Computed values

AuVO4 (P4/n) was studied in r²SCAN, where its heat of formation equals -1.5 eV atom⁻¹.
Within an independent-particle absorption spectrum (r2SCAN, shifted to HSE06's gap), Sr₉Lu₃ScGa₂O₁₈ (P3̄c1) (gap: HSE06, wavelength: 589, thickness: 500) is found to have a calculated absorption onset relative to the band gap of 0.00 eV, a n(589 nm) of 1.94 and a 589 nm birefringence of 0.074.